Task: estimate the ωB97X result for Mg4ZnCdO6 (C2).
Answer: mean atomic volume 10.3 A^3/atom

Q: What does GGA-PBEsol give for trigonal Sr3SSe2 (P-3m1, No. 164)?
A: The lowest ω_opt(Γ) (< 0 if imaginary) is 80.17 1/cm.

Task: estimate the rev-vdW-DF2 result for monoclinic SrAu2Sn2 (P2_1/m, No. 11).
Answer: theoretical bandgap 0.00 eV

Q: What does LDA give for L21 ScAg2In?
A: The density of states within about 0.4 eV of the Fermi energy is 0.401 states/eV per atom.

Task: estimate the GGA-PBEsol result for a neutral Sr vacancy (V_Sr) (site 1 of 2) in monoclinic Sr3Mg3Ga8 (C2/m, No. 12) (28-atom cell).
Answer: density of states within about 0.4 eV of the Fermi energy 0.321 states/eV per atom

Task: estimate the EAM (force field) result for orthorhombic Zr2Co2Al (Immm, No. 71).
Answer: lowest ω_opt(Γ) (< 0 if imaginary) 38.68 1/cm

Task: estimate the GGA-PBEsol result for the (100) surface of monoclinic Fe2Ir (C2/m, No. 12) (8.3 Å film).
Answer: theoretical bandgap 0.00 eV

Q: What does PET-OMAD-S (machine-learned potential) give for a neutral native Se interstitial (Se_i) in rhombohedral MgCd2Zn2Se5 (R3m, No. 160) (40-atom cell, from the pure elements)?
A: The formation enthalpy is 1.39 eV.

Q: What does r²SCAN give for a neutral Si vacancy (V_Si) in triclinic ZnMnSiO5 (P-1, No. 2) (32-atom cell, from the pure elements) (remark: not the ground state; doubtful)?
A: The formation enthalpy is 13.33 eV.

Q: What does r²SCAN give for a Ta atom occupying a vanadium lattice site (Ta_V) in tetragonal Mg2VNi9 (P4/mmm, No. 123) (1 in 4) (remark: doubtful: the average over energy may be far from the value at the Fermi level itself, and can even change the other way)?
A: The density of states within about 0.4 eV of the Fermi energy is 0.657 states/eV per atom and the near-EF spin polarization is -49.81 %.

Q: What does LDA give for a Mo atom occupying a Nb lattice site (Mo_Nb) in trigonal Ta4NbCN4 (P3m1, No. 156) (1 in 4) (remark: doubtful: it includes the strain energy of another functional's geometry)?
A: The substitutional energy is 0.23 eV.

Task: estimate the LDA result for a Te atom occupying an As lattice site (Te_As) (next to 4 Ga) in trigonal Ga3AlN2As2 (P3m1, No. 156) (25% Te).
Answer: density of states within about 0.4 eV of the Fermi energy 0.216 states/eV per atom

Task: estimate the PET-OMAD-S (machine-learned potential) result for a Bi atom occupying a Te lattice site (Bi_Te) (site 2 of 3) in monoclinic Zn2SeTe (Cm, No. 8) (1 in 9).
Answer: substitutional energy 1.86 eV

Q: What does GGA-PBEsol give for a neutral Mg vacancy (V_Mg) (site 1 of 3) in tetragonal Mg5Rh4In (P4/mmm, No. 123) (40-atom cell)?
A: The density of states within about 0.4 eV of the Fermi energy is 0.702 states/eV per atom.

Q: What does r²SCAN give for Zn substituting for In (site 4 of 4) in AuAgIn (P3m1) (1 in 16)?
A: The substitutional energy is 0.06 eV.

Q: What does r²SCAN give for a Zn atom occupying a Ni lattice site (Zn_Ni) (site 4 of 4) in hexagonal Pd3Ni7 (P-6m2, No. 187) (14.3% Zn)?
A: The density of states within about 0.4 eV of the Fermi energy is 1.120 states/eV per atom, the near-EF spin polarization is -57.33 %, the cell spin magnetic moment is 4.818 μB and the maximum local spin moment is 0.905 μB.

Task: estimate the MACE-MPA-0 (machine-learned potential) result for the (11-20) surface of trigonal Y2C (diyttrium carbide) (P-3m1, No. 164) (8.9 Å film).
Answer: surface energy 1.12 J/m²

Task: estimate the HISS result for the (100) surface of orthorhombic Ag2SnTe3 (Cmc2_1, No. 36) (20.2 Å film) (remark: doubtful: it includes the strain energy of another functional's geometry).
Answer: surface energy 0.15 J/m²

Q: What does r²SCAN give for a neutral O vacancy (V_O) in hexagonal SrBi2O6 (P6_3/mcm, No. 193) (36-atom cell, from the pure elements)?
A: The formation enthalpy is 1.72 eV.

Q: What does r²SCAN give for Si substituting for Sb (site 2 of 2) in Ga2Al2As3Sb (Cm) (1 in 6) (remark: doubtful)?
A: The substitutional energy is 0.58 eV.

Q: What does r²SCAN give for tetragonal Al2GeSe (I-42d, No. 122)?
A: The formation enthalpy is -0.44 eV atom⁻¹.

Q: What does GGA-PBEsol give for monoclinic Ag2In2S3O (Pm, No. 6) (remark: doubtful: the cell and its end members may not have kept one structure)?
A: The excess enthalpy over a mechanical mixture of R-3m AgInO2 and R-3m AgInS2 is 26.14 meV/atom.

Q: What does GGA-PBEsol give for C substituting for B in Hf2Ru6B (Fm-3m) (1 in 4)?
A: The substitutional energy is 0.22 eV.

Task: estimate the GGA-PBEsol result for Fe substituting for Al (site 2 of 5) in TiAl3 (I4/mmm) (8.33% Fe).
Answer: density of states within about 0.4 eV of the Fermi energy 0.527 states/eV per atom, near-EF spin polarization -9.34 %, cell spin magnetic moment 1.665 μB and maximum local spin moment 1.897 μB